Boltzmann equation in r2SCAN, with Bi's mass set to 118.7 predicts that cubic antiperovskite Ca3BiN (temperature: 300, grain: 50, mass of: Bi, mass: 118.7) has a mean lattice thermal conductivity in grains of 50 nm at 300 K by the Boltzmann equation in r2SCAN, with one element's mass changed of 4.36 W/(m K).